We ran r2SCAN+rVV10 on polar orthorhombic (Pca21) HfO2 with Al on 6.25% of the cation sites and compensating vacancies on 1.56% of the O sites ((001) film at 0% biaxial strain, one quasi-random Hf30Al2O63 cell) (remark: not checked against measurements) and found that its mean static permittivity (at fixed strain) is 23.0, its static permittivity normal to the film (at fixed strain) is 26.5, its mean optical permittivity is 4.63, its static permittivity along the long axis a (at fixed strain) is 19.1, its static permittivity along b (at fixed strain) is 23.3 and its static permittivity along the polar axis c (at fixed strain) is 26.5.
We ran r2SCAN+rVV10 with PBEsol's Born charges and ε∞ on anatase TiO2 with 2 Al for Ti and 1 O vacancy in 8 formula units (lowest arrangement found, (001) film at -2% biaxial strain, space group P1, the ideal anatase cell's axes a ≤ b, single domain at 0 K and fixed strain) (remark: this method missed its lab check; the anatase cell is partly reconstructed; functionals give different forms of the anatase cell) and found that its mean static permittivity is 24.6, its static permittivity normal to the film is 21.2, its static permittivity along a is 20.7, its static permittivity along b is 31.2 and its static permittivity along c is 21.8.
We ran PBEsol on tetragonal P42/nmc ZrO2 (clamped to the polar phase's (001) plane at -3% biaxial strain, in its own lowest orientation) (remark: the same calculation in r2SCAN+rVV10 missed its lab check) and found that its mean static permittivity (at fixed strain) is 41.3, its static permittivity normal to the film (at fixed strain, with its fourfold axis along the film's normal) is 19.1, its lowest principal static permittivity (at fixed strain) is 19.1, its middle principal static permittivity (at fixed strain) is 47.1 and its highest principal static permittivity (at fixed strain) is 57.8.
We ran PBEsol on ZrO2:La (12.5 cat%) in the monoclinic P21/c phase with compensating V_O on 3.12% of sites (clamped to the polar phase's (111) plane at +2% biaxial strain, in its own lowest orientation, one quasi-random Zr28La4O62 cell) (remark: not checked against measurements) and found that its mean static permittivity (at fixed strain) is 23.5, its static permittivity normal to the film (at fixed strain, with its long axis at about 55° to the film's normal, its twofold axis at about 55° to the film's normal and the normal within its obtuse angle) is 23.5, its mean optical permittivity is 5.33, its lowest principal static permittivity (at fixed strain) is 20.8, its middle principal static permittivity (at fixed strain) is 23.7 and its highest principal static permittivity (at fixed strain) is 25.9.